First-principles data

r2SCAN run on NiSi [Pnma], isolated 1.84 nm thick (010) slab, slab of 11 atomic layers, ordered F adlayer (3.5 atoms/nm²) on the top surface, 300 K, transport along [001] (remark: not checked against measurements) finished: ballistic conductance per width (Fermi level shifted by -0.2 eV) = 8.89 G₀/nm, ballistic conductance per width (Fermi level shifted by -0.1 eV) = 8.50 G₀/nm, ballistic conductance per width (Fermi level shifted by +0.1 eV) = 7.92 G₀/nm, ballistic conductance per width (Fermi level shifted by +0.2 eV) = 8.02 G₀/nm
r2SCAN run on Au [Fm-3m], isolated 1.24 nm thick (100) slab, 6 ML, T = 300 K, I ∥ [001] (remark: not checked against measurements) finished: ballistic conductance per width (Fermi level shifted by -0.2 eV) = 12.7 G₀/nm, ballistic conductance per width (Fermi level shifted by -0.1 eV) = 12.7 G₀/nm, ballistic conductance per width (Fermi level shifted by +0.1 eV) = 13.1 G₀/nm, ballistic conductance per width (Fermi level shifted by +0.2 eV) = 13.2 G₀/nm
PBEsol on rescaled r²SCAN geometries run on CoSi2 [Fm-3m], free-standing 1.23 nm thick (111) film, 12 atomic layers, both faces Si-terminated and cut 0.77 Å above the next Co layer, with 8.2 F atoms/nm² adsorbed in an ordered layer on the top face, 300 K, current along [10-1] (remark: not checked against measurements) finished: ballistic conductance per width = 11.0 G₀/nm, ballistic conductance per cross-sectional area = 0.697 ×10¹⁵ S/m², ratio to the bulk's ballistic conductance per area = 0.867, ratio to the bulk's conductivity (at the same constant relaxation time) = 0.690, ratio to the clean film's ballistic conductance (along the same crystal direction) = 0.815
RPBE on rescaled r²SCAN geometries run on MoSi2 [I4/mmm], isolated 0.68 nm thick (110) slab, slab of 3 atomic layers, ordered F adlayer (5.6 atoms/nm²) on the top surface, 300 K, transport along [1-1-1] (remark: not checked against measurements) finished: ballistic conductance per width (Fermi level shifted by -0.2 eV) = 7.12 G₀/nm, ballistic conductance per width (Fermi level shifted by -0.1 eV) = 6.47 G₀/nm, ballistic conductance per width (Fermi level shifted by +0.1 eV) = 3.87 G₀/nm, ballistic conductance per width (Fermi level shifted by +0.2 eV) = 4.20 G₀/nm
RPBE on rescaled r²SCAN geometries run on W [Im-3m], isolated 0.45 nm thick (110) slab, 2 ML, T = 300 K, I ∥ [001] (remark: not checked against measurements) finished: ballistic conductance per width = 8.94 G₀/nm, ballistic conductance per cross-sectional area = 1.53 ×10¹⁵ S/m², ratio to the bulk's ballistic conductance per area = 1.70, ratio to the bulk's conductivity (at the same constant relaxation time) = 1.19
RPBE on rescaled r²SCAN geometries run on TiSi2 [Fddd], free-standing 0.62 nm thick (010) film, with a the shortest axis and c the longest, 9 atomic layers, both faces Si-terminated and cut 0.72 Å above the next Ti layer, 300 K, current along [10-1] (remark: not checked against measurements) finished: ballistic conductance per width = 3.64 G₀/nm, ballistic conductance per cross-sectional area = 0.453 ×10¹⁵ S/m², ratio to the bulk's ballistic conductance per area = 0.786, ratio to the bulk's conductivity (at the same constant relaxation time) = 0.441
r²SCAN on rescaled PBEsol geometries run on Pt [Fm-3m], isolated 0.23 nm thick (111) slab, thickness 1 ML, temperature 300 K, current direction [10-1] (remark: not checked against measurements) finished: ballistic conductance per width (Fermi level shifted by -0.2 eV) = 9.14 G₀/nm, ballistic conductance per width (Fermi level shifted by -0.1 eV) = 8.43 G₀/nm, ballistic conductance per width (Fermi level shifted by +0.1 eV) = 7.24 G₀/nm, ballistic conductance per width (Fermi level shifted by +0.2 eV) = 6.36 G₀/nm
RPBE on rescaled r²SCAN geometries run on MoP [P-6m2], isolated 0.48 nm thick (0001) slab, conduction along [11-20] at 300 K, 3 layers of atoms, each face ending in molybdenum (remark: not checked against measurements) finished: ballistic conductance per width (Fermi level shifted by -0.2 eV) = 8.57 G₀/nm, ballistic conductance per width (Fermi level shifted by -0.1 eV) = 7.79 G₀/nm, ballistic conductance per width (Fermi level shifted by +0.1 eV) = 7.92 G₀/nm, ballistic conductance per width (Fermi level shifted by +0.2 eV) = 8.42 G₀/nm
PBEsol on rescaled r²SCAN geometries run on Ir [Fm-3m], isolated 0.77 nm thick (100) slab, slab of 4 atomic layers, ordered F adlayer (6.7 atoms/nm²) on the top surface, 300 K, transport along [011] (remark: not checked against measurements) finished: ballistic conductance per width = 14.7 G₀/nm, ballistic conductance per cross-sectional area = 1.49 ×10¹⁵ S/m², ratio to the bulk's ballistic conductance per area = 0.729, ratio to the bulk's conductivity (at the same constant relaxation time) = 0.408, ratio to the clean film's ballistic conductance (along the same crystal direction) = 0.664
PBEsol run on CoAl [Pm-3m], isolated 0.8 nm thick (110) slab, slab of 4 atomic layers, ordered O adlayer (8.9 atoms/nm²) on the top surface, 300 K, transport along [1-10] (remark: not checked against measurements) finished: ballistic conductance per width (Fermi level shifted by -0.2 eV) = 4.44 G₀/nm, ballistic conductance per width (Fermi level shifted by -0.1 eV) = 4.13 G₀/nm, ballistic conductance per width (Fermi level shifted by +0.1 eV) = 3.27 G₀/nm, ballistic conductance per width (Fermi level shifted by +0.2 eV) = 3.24 G₀/nm
PBEsol on rescaled r²SCAN geometries run on TiN [Fm-3m], isolated 0.75 nm thick (110) slab, 5 ML, T = 300 K, I ∥ [001] (remark: not checked against measurements) finished: ballistic conductance per width = 8.05 G₀/nm, ballistic conductance per cross-sectional area = 0.838 ×10¹⁵ S/m², ratio to the bulk's ballistic conductance per area = 0.740, ratio to the bulk's conductivity (at the same constant relaxation time) = 0.476
r2SCAN run on Mo [Im-3m], isolated 0.89 nm thick (110) slab, 4 ML, T = 300 K, I ∥ [1-1-1] (remark: not checked against measurements) finished: ballistic conductance per width (Fermi level shifted by -0.2 eV) = 17.4 G₀/nm, ballistic conductance per width (Fermi level shifted by -0.1 eV) = 18.0 G₀/nm, ballistic conductance per width (Fermi level shifted by +0.1 eV) = 19.0 G₀/nm, ballistic conductance per width (Fermi level shifted by +0.2 eV) = 20.5 G₀/nm
r2SCAN run on Nb [Im-3m], isolated 0.66 nm thick (100) slab, 4 ML, T = 300 K, I ∥ [011] (remark: not checked against measurements; magnetic here, unlike the bulk, perhaps spuriously; functionals differ widely on its moments) finished: ballistic conductance per width (Fermi level shifted by -0.2 eV) = 10.3 G₀/nm, ballistic conductance per width (Fermi level shifted by -0.1 eV) = 9.54 G₀/nm, ballistic conductance per width (Fermi level shifted by +0.1 eV) = 8.48 G₀/nm, ballistic conductance per width (Fermi level shifted by +0.2 eV) = 8.24 G₀/nm
PBEsol on rescaled r²SCAN geometries run on Rh [Fm-3m], isolated 0.19 nm thick (100) slab, thickness 1 ML, temperature 300 K, current direction [001] (remark: not checked against measurements) finished: ballistic conductance per width = 7.34 G₀/nm, ballistic conductance per cross-sectional area = 3.01 ×10¹⁵ S/m², ratio to the bulk's ballistic conductance per area = 1.26, ratio to the bulk's conductivity (at the same constant relaxation time) = 1.12, share of the ballistic conductance in the majority spin channel = 33 %
RPBE on rescaled r²SCAN geometries run on RuAl [Pm-3m], isolated 2.95 nm thick (110) slab, slab of 14 atomic layers, ordered F adlayer (7.9 atoms/nm²) on the top surface, 300 K, transport along [001] (remark: not checked against measurements; functionals differ widely on its moments) finished: ballistic conductance per width (Fermi level shifted by -0.2 eV) = 47.2 G₀/nm, ballistic conductance per width (Fermi level shifted by -0.1 eV) = 45.7 G₀/nm, ballistic conductance per width (Fermi level shifted by +0.1 eV) = 40.7 G₀/nm, ballistic conductance per width (Fermi level shifted by +0.2 eV) = 35.8 G₀/nm
RPBE on rescaled r²SCAN geometries run on Al [Fm-3m], isolated 0.69 nm thick (111) slab, slab of 3 atomic layers, ordered N adlayer (7.3 atoms/nm²) on the top surface, 300 K, transport along [1-21] (remark: not checked against measurements) finished: ballistic conductance per width (Fermi level shifted by -0.2 eV) = 8.66 G₀/nm, ballistic conductance per width (Fermi level shifted by -0.1 eV) = 8.59 G₀/nm, ballistic conductance per width (Fermi level shifted by +0.1 eV) = 8.07 G₀/nm, ballistic conductance per width (Fermi level shifted by +0.2 eV) = 8.34 G₀/nm
PBEsol on rescaled r²SCAN geometries run on NiAl [Pm-3m], isolated 1.82 nm thick (110) slab, slab of 9 atomic layers, ordered N adlayer (8.6 atoms/nm²) on the top surface, 300 K, transport along [1-10] (remark: not checked against measurements) finished: ballistic conductance per width = 13.3 G₀/nm, ballistic conductance per cross-sectional area = 0.565 ×10¹⁵ S/m², ratio to the bulk's ballistic conductance per area = 0.548, ratio to the bulk's conductivity (at the same constant relaxation time) = 0.347, ratio to the clean film's ballistic conductance (along the same crystal direction) = 0.624
RPBE on rescaled r²SCAN geometries run on Cu [Fm-3m], isolated 1.43 nm thick (100) slab, 8 ML, T = 300 K, I ∥ [001] (remark: not checked against measurements) finished: ballistic conductance per width (Fermi level shifted by -0.2 eV) = 18.2 G₀/nm, ballistic conductance per width (Fermi level shifted by -0.1 eV) = 18.2 G₀/nm, ballistic conductance per width (Fermi level shifted by +0.1 eV) = 19.0 G₀/nm, ballistic conductance per width (Fermi level shifted by +0.2 eV) = 19.5 G₀/nm
RPBE on rescaled r²SCAN geometries run on RhSi [P213], isolated 0.81 nm thick (111) slab, 12 atomic layers thick, inequivalent surfaces, Rh termination on top, cleaved 0.81 Å above the next Si plane, current in the [1-21] direction at 300 K (remark: not checked against measurements; very sensitive to the Fermi level) finished: ballistic conductance per width = 2.60 G₀/nm, ballistic conductance per cross-sectional area = 0.245 ×10¹⁵ S/m², ratio to the bulk's ballistic conductance per area = 2.34, ratio to the bulk's conductivity (at the same constant relaxation time) = 1.18
RPBE on rescaled r²SCAN geometries run on RuSi [Pm-3m], isolated 0.82 nm thick (110) slab, 4 ML, T = 300 K, I ∥ [001] (remark: not checked against measurements) finished: ballistic conductance per width = 8.58 G₀/nm, ballistic conductance per cross-sectional area = 0.798 ×10¹⁵ S/m², ratio to the bulk's ballistic conductance per area = 1.80, ratio to the bulk's conductivity (at the same constant relaxation time) = 1.08
PBEsol + non-self-consistent spin-orbit coupling on rescaled r²SCAN geometries run on Ta [Im-3m], isolated 3.04 nm thick (110) slab, 13 ML, T = 300 K, I ∥ [001] (remark: not checked against measurements; a lower magnetic state may have been missed) finished: ballistic conductance per width = 66.2 G₀/nm, ballistic conductance per cross-sectional area = 1.70 ×10¹⁵ S/m², ratio to the bulk's ballistic conductance per area = 0.912, ratio to the bulk's conductivity (at the same constant relaxation time) = 0.833
RPBE on rescaled r²SCAN geometries run on Os [P63/mmc], isolated 0.71 nm thick (10-10) slab, thickness 6 atomic layers, two Os-terminated surfaces, each cut 0.79 Å above the underlying layer, T = 300 K, I ∥ [1-210] (remark: not checked against measurements; functionals differ widely on its moments) finished: ballistic conductance per width = 15.8 G₀/nm, ballistic conductance per cross-sectional area = 1.71 ×10¹⁵ S/m², ratio to the bulk's ballistic conductance per area = 1.46, ratio to the bulk's conductivity (at the same constant relaxation time) = 0.947
RPBE on rescaled r²SCAN geometries run on NbAs [I41md], free-standing 1.18 nm thick (001) film, 8 atomic layers, unlike faces with the top one Nb-terminated, with 8.3 N atoms/nm² adsorbed in an ordered layer on the top face, 300 K, current along the less conductive in-plane <100> axis (remark: not checked against measurements) finished: ballistic conductance per width (Fermi level shifted by -0.2 eV) = 6.85 G₀/nm, ballistic conductance per width (Fermi level shifted by -0.1 eV) = 6.92 G₀/nm, ballistic conductance per width (Fermi level shifted by +0.1 eV) = 3.84 G₀/nm, ballistic conductance per width (Fermi level shifted by +0.2 eV) = 3.05 G₀/nm
RPBE on rescaled r²SCAN geometries run on Ru [P63/mmc], isolated 0.43 nm thick (0001) slab, 2 ML, T = 300 K, I ∥ [11-20] (remark: not checked against measurements) finished: ballistic conductance per width = 8.77 G₀/nm, ballistic conductance per cross-sectional area = 1.58 ×10¹⁵ S/m², ratio to the bulk's ballistic conductance per area = 1.10, ratio to the bulk's conductivity (at the same constant relaxation time) = 0.798